{"formula": "clean W(110) surface", "case": "S atom (in FS; bonded to F, and to 3 W of the surface) of reacted SF6 (split into FS (on W) and 5 × F (on W)), surface coverage 0.88 nm⁻²", "xc": "RPBE ΔSCF on r2SCAN+rVV10 geometries", "remark": "its lab check passed, but had no case like this; other products may be lower", "S 2p3/2 binding energy (referenced to the Fermi level, calibrated to one measured line) [eV]": 162.75}
{"formula": "α-aluminum(III) oxide", "case": "substitutional phosphorus on the aluminum site (P_Al), charge -1, spin 1/2, about C3 symmetry, nucleus: Al with 6 O at 1.85 to 1.99 Å, 4.62 Å from the atom with the most spin, mean of 3 alike", "xc": "DD-PBE0 on HSE06 geometries", "remark": "the isotropic part lacks core polarization", "isotropic hyperfine parameter a for ²⁷Al [MHz]": 1.95, "²⁷Al dipolar hyperfine coupling b (A∥ = a_iso + 2b) [MHz]": 0.35}
{"formula": "clean Mo(110) surface", "case": "reaction SiMe3(NMe2) → SiC4H12N* + CH3* (SiMe3(NMe2) = (dimethylamino)trimethylsilane), 1.12 nm² of surface per supercell", "xc": "RPBE//r2SCAN+rVV10", "remark": "r2SCAN+rVV10 missed its lab check on barriers", "activation barrier from the adsorbed state [eV]": 0.78, "transition-state energy referenced to the reactants at infinite separation [eV]": 1.32}
{"formula": "Σ19 (532)[-111] symmetric tilt grain boundary in rock-salt TiN", "xc": "r²SCAN", "remark": "not checked against measurements", "grain boundary formation energy [J/m²]": 2.595, "excess volume per unit area [Å]": 0.51}